Ti₆O₇ (C2/m), selenium incorporated on the oxygen sublattice (Se_O) (site 3 of 4), 1-in-14 replacement; AM05+U; density of states within about 0.4 eV of the Fermi level: 0.390 states/eV per atom
Zn₂CrAl₃O₈ (R-3m), neutral zinc on the aluminum site (Zn_Al), 28-atom supercell; LDA+U; net spin moment of the cell: 5 μB; largest spin moment on one atom: 2.665 μB
TaSnSe₄ (C2/m), sheet, 2 layers thick; HSE06+D3(BJ); calculated band gap: 0.0 eV
Pb₂Cd₆Se₅Te₃ (P1); r2SCAN; lattice constant a: 4.466 Å; lattice constant b: 8.474 Å; lattice constant c: 14.63 Å